DFT results

| formula | symmetry | method | wavelength of the reflectance dip [nm] | reflectivity at the bottom of the spectral dip [%] |
|---|---|---|---|---|
| Sr-Ca-Pt compound Sr<sub>2</sub>Ca<sub>3</sub>Pt<sub>2</sub> | C2/m | r2SCAN meta-GGA | 400 | 29 |
| Mg2Ag2Zn | C2/m | r2SCAN meta-GGA | 610 | 66 |
| lanthanum palladium copper phosphide (La<sub>2</sub>Pd<sub>3</sub>CuP<sub>4</sub>) | P-4m2 | r2SCAN meta-GGA | 660 | 37 |
| Sc-Rh-Sn compound Sc<sub>5</sub>Rh<sub>6</sub>Sn | Cmmm | r2SCAN meta-GGA | 440 | 31 |
| Pa<sub>2</sub>ScB<sub>6</sub>C<sub>3</sub> | P6/mmm | r2SCAN meta-GGA | 430 | 39 |
| barium iridium germanide (BaIrGe<sub>3</sub>) | I4mm | r2SCAN meta-GGA | 470 | 40 |
| CaNi7O12 | Im-3 | r²SCAN+U | 560 | 26 |
| Hf-Cr-Rh compound Hf<sub>2</sub>CrRh | P4/mmm | r2SCAN meta-GGA | 440 | 45 |
| La<sub>6</sub>Si<sub>2</sub>AsI<sub>3</sub> | C2/m | r²SCAN+rVV10 | 750 | 22 |
| Fe-Co compound Fe<sub>5</sub>Co<sub>4</sub> | I4/mmm | r2SCAN meta-GGA | 460 | 49 |
| strontium copper oxide (Sr<sub>2</sub>Cu<sub>2</sub>O<sub>5</sub>) | Pbam | r2SCAN meta-GGA | 660 | 40 |
| Y-Cu-In compound YCuIn | P-62m | r2SCAN meta-GGA | 430 | 43 |
| Ti-Ru-Rh compound TiRuRh<sub>2</sub> | P4/mmm | r2SCAN meta-GGA | 660 | 63 |
| YbB12 | Fm-3m | r2SCAN meta-GGA | 460 | 32 |
| K2Sc2Sb2S | I4/mmm | r²SCAN+rVV10 | 670 | 30 |
| BiScNbO6 | P42nm | r2SCAN meta-GGA | 480 | 17 |
| titanium indium antimonide (Ti<sub>5</sub>InSb<sub>2</sub>) | I4/mcm | r2SCAN meta-GGA | 470 | 40 |
| La<sub>6</sub>Bi<sub>2</sub>ON | Fm-3m | r²SCAN+rVV10 | 520 | 20 |
| Sr-Ni-Ga compound SrNi<sub>4</sub>Ga<sub>8</sub> | I4/mmm | r2SCAN meta-GGA | 570 | 49 |
| Sr4Cu3Ag | Pmm2 | r2SCAN meta-GGA | 400 | 42 |
| GdYAgIn | F-43m | r2SCAN meta-GGA | 560 | 47 |
| Ta-Ag-Al compound TaAgAl<sub>2</sub> | P4/mmm | r2SCAN meta-GGA | 620 | 43 |
| PbSnO3 | Fd-3m | r2SCAN meta-GGA | 740 | 13 |
| MgTiCo2 | P4/mmm | r2SCAN meta-GGA | 400 | 48 |
| Ti2V2Rh | I4/mmm | r2SCAN meta-GGA | 400 | 50 |
| Sc-Hf-Rh compound ScHf<sub>5</sub>Rh<sub>6</sub> | Cmmm | r2SCAN meta-GGA | 520 | 29 |
| neodymium ruthenium silicide (NdRuSi<sub>2</sub>) | P2<sub>1</sub>/m | r2SCAN meta-GGA | 460 | 40 |
| Mg6InSn2 | Immm | r2SCAN meta-GGA | 720 | 71 |
| Hf-Ir-Pd-Zn compound HfIrPdZn | I-4m2 | r2SCAN meta-GGA | 520 | 46 |
| tantalum selenide (TaSe<sub>2</sub>) | C2/m | r²SCAN+rVV10 | 400 | 22 |
| Ca-Cu compound CaCu | P6<sub>3</sub>/mmc | r²SCAN+rVV10 | 410 | 39 |
| LaNi4Al6 | P-6m2 | r2SCAN meta-GGA | 440 | 46 |